At the revPBE0 level, Mn2 O6 Ti1 Zn1 [R3] (-1.5% biaxial strain parallel to (0001)) shows a net spin moment of 0.20 μ_B/atom. At the PET-OMat-S (machine-learned potential) level, Co1 Ta5 V4 [P4/mmm] (remark: without LO-TO splitting) shows a top zone-centre optical mode of 250 cm-1. At the HSE12s level, CH₄P₂Se [P2₁2₁2] (external pressure of 0.5 GPa) shows a calculated lowest direct band-gap energy E_dir of 2.002 eV. According to mBEEF, Fe5 Si1 [P3̄m1] has a D(E) averaged from about 0.2 eV below to about 0.2 eV above E_F of 0.701 states/eV per atom, a spin polarisation in the vicinity of the Fermi level of -43.45 % and a largest on-site spin moment of 2.623 μB.